Simulation summary

| Crystal | Space group | Case | Method | Remark | Result |
|---|---|---|---|---|---|
| an extra Cu atom in amorphous Ta3N5 | - | mean over cells' lowest sites | r2SCAN+rVV10 on r2SCAN geometries | not checked against measurements; a learned potential made the glass | (+2/+1) charge transition level above the VBM 0.46 eV |
| O on Se's site in free-standing monolayer 1T-PtSe2 | - | - | dielectric-dependent range-separated hybrid r2SCAN | such values missed their lab check | (0/−1) charge transition level above the VBM 2.36 eV; (0/−1) charge transition level below the CBM 0.11 eV; position of the 0/-1 defect transition level relative to E_vac -4.08 eV |
| Cl on Se's site in free-standing monolayer 1T-SnSe2 | - | - | rev-vdW-DF2 | a shallow level, mostly set by the cell's size; depends on the cell's size; such values missed their lab check | (+1/0) charge transition level above the VBM 0.39 eV; (+1/0) charge transition level below the CBM 0.33 eV; position of the +1/0 defect transition level relative to E_vac -5.79 eV |
| rutile GeO2 | P42/mnm | interstitial B | r2SCAN with HSE06 band edges + a hydrogenic model with r2SCAN's band mass | a lower state may be missing; the host's gap may be too narrow | (+1/0) charge transition level above the VBM 3.73 eV; (+1/0) charge transition level below the CBM 0.02 eV |
| α-aluminum(III) oxide | - | interstitial Pd | r2SCAN with HSE06 band edges | a lower state may be missing; less sure for a partly filled d or f shell; the host's gap may be too narrow | (+1/0) charge transition level above the VBM 4.26 eV; (+1/0) charge transition level below the CBM 3.85 eV; (0/−2) charge transition level above the VBM 7.00 eV; (0/−2) charge transition level below the CBM 1.11 eV |
| monoclinic hafnium(IV) oxide | - | S substituting for O, lowest-energy configuration for each charge state | HSE06 | not checked against measurements | (0/−1) charge transition level above the VBM 5.57 eV; shift per unit pressure of the (0/-1) defect level measured from the valence band edge, ET − EV 18 meV/GPa; pressure coefficient of the (0/-1) transition level relative to the conduction band, as depth below the CBM -17 meV/GPa |
| freestanding 2H-WSe2 (monolayer, 4% biaxial tensile strain) with one Se interstitial inside the sheet | - | - | r2SCAN+rVV10 + spin-orbit coupling | the same atoms are lower as another defect; its spin or shape changed in this method; such values missed their lab check | (+1/0) charge transition level above the VBM 0.19 eV; (+1/0) charge transition level below the CBM 0.77 eV; position of the +1/0 defect transition level relative to E_vac -5.07 eV |
| ferroelectric lithium metaniobate | - | Ti substituting for Li | DD-RSH-CAM | less sure for a partly filled d or f shell; a charge may not be stable; this method missed its lab check | (+2/+1) charge transition level above the VBM 5.23 eV; (+2/+1) charge transition level below the CBM 1.07 eV; (+1/0) charge transition level above the VBM 5.23 eV; (+1/0) charge transition level below the CBM 1.06 eV |